We ran r²SCAN on Ac2HgO2S2 (space group P-3m1) and found that its non-SOC r2SCAN band gap is 2.15 eV. When RbSF5 (space group No. 62) is calculated with r²SCAN, the non-SOC r2SCAN band gap is 5.38 eV. We ran r²SCAN on CaBi3O(PO4)3 (space group P21/m) and found that its non-SOC r2SCAN band gap is 2.47 eV. We ran r²SCAN on RbY2InSe4 (space group No. 187) and found that its non-SOC r2SCAN band gap is 1.59 eV. We ran r²SCAN on Ba7H12Br2 (space group P-6) and found that its non-SOC r2SCAN band gap is 3.79 eV. When NaBeVO4 (space group I-4) is calculated with r²SCAN, the non-SOC r2SCAN band gap is 4.04 eV. When C4H6S3 (space group No. 14) is calculated with r²SCAN, the non-SOC r2SCAN band gap is 2.57 eV. We ran r²SCAN on Cs8Sb2Te (space group Immm) and found that its non-SOC r2SCAN band gap is 0.88 eV. When TlCaRhF6 (space group No. 74) is calculated with r²SCAN, the non-SOC r2SCAN band gap is 1.68 eV. We ran r²SCAN on K2UTiN4 (space group No. 10) and found that its non-SOC r2SCAN band gap is 0.74 eV. We ran r²SCAN on Rb2PtH4 (space group No. 136) and found that its non-SOC r2SCAN band gap is 3.64 eV. As measured, RuSe2 (Pa-3) has an optical gap of 1.0 eV (pyrite, polycrystal). When RuSe2 (space group Pa-3) is calculated with r²SCAN, the non-SOC r2SCAN band gap is 0.50 eV.